DFT-PBEsol run on AgBaAs(11-20) surface in P6_3/mmc, No. 194, 9.1-Å-thick slab finished: E_vac − E_VBM = 3.44 eV
PBEsol+D3(BJ) run on SnSSe in P2_1/m, No. 11, freestanding sheet, layer count 3 finished: E_vac − E_VBM = 5.90 eV
revPBE run on HgCdS2, film, in (11-20) orientation,, ca. 8 Å thick, outermost sulfur exchanged for selenium finished: E_vac − E_VBM = 5.61 eV
HSEsol run on Ga2InAs3(100) surface in Imm2, No. 44, 6.1-Å-thick slab finished: E_vac − E_VBM = 5.36 eV
DFT (LDA) run on SnSO4 in Pnma, No. 62, freestanding sheet, layer count 2 finished: E_vac − E_VBM = 8.38 eV
DFT (r2SCAN) run on ZnMg2Cl6, freestanding sheet finished: E_vac − E_VBM = 8.30 eV
PBE+D3 run on AlKTe2(101) surface in I4/mcm, No. 140, 8.0-Å-thick slab finished: E_vac − E_VBM = 4.72 eV
PBE0@PBE run on AlGa3N4(11-20) surface in P3m1, No. 156, 7.9-Å-thick slab finished: E_vac − E_VBM = 7.01 eV
HSE06@PBE run on BiNaS2(11-20) surface in R-3m, No. 166, 16.3-Å-thick slab finished: E_vac − E_VBM = 5.28 eV
rSCAN run on In2GaP3 in Imm2, (010) surface, 18.2 Å film finished: E_vac − E_VBM = 5.35 eV
DFT (r2SCAN) run on TiMgO3, freestanding sheet finished: E_vac − E_VBM = 5.39 eV
rev-vdW-DF2 run on 2H-WTe2, freestanding sheet, layer count 2 finished: E_vac − E_VBM = 4.91 eV